First-principles data

| crystal | system | functional | result |
|---|---|---|---|
| Si0.5Ge0.5(100)-(2×1), with one H on each dimer atom, then modified (H replaced by F: 3.3 per nm²) | recoil ejection of SiF from the surface, kick along the outward normal to the group SiF as a whole, which has 3 Si-Ge bonds to the surface and whose Si lies 1.52 Å below the highest atom, 1.22 nm² cell at 0 K, one trajectory after a recoil of 7.502 eV | r2SCAN molecular dynamics | mag. moment on the SiF (atomic spheres, 107.8 fs) 0.17 Bohr magnetons; mag. moment on the SiF (atomic spheres, 134.8 fs) 0.21 Bohr magnetons; mag. moment on the SiF (atomic spheres, 166.3 fs) 0.23 Bohr magnetons |
| Si(111) with an on-top H monolayer (one per top Si) in which F replaces H at an areal density of 5.2 nm⁻² | recoil ejection of SiF from the surface, kick along the outward normal to the group SiF as a whole, which has 3 Si-Si bonds to the surface and whose Si lies 1.62 Å below the highest atom, 1.15 nm² cell at 0 K, one trajectory after a recoil of 7.459 eV | r2SCAN molecular dynamics | mag. moment on the SiF (atomic spheres, 146.8 fs) 0.25 Bohr magnetons |